DFT results

## C3H6AgClN4 [Pnma]
r2SCAN+rVV10 results
m_e*[100]: 2.3 m0
electron m* (∥ b): 5.2 m0
m_e* along c: 5.8 m0

## CaGeZn [Pnma]
r2SCAN results
real part of the dielectric function at 633 nm: 14
imaginary part of the dielectric function at 633 nm: 21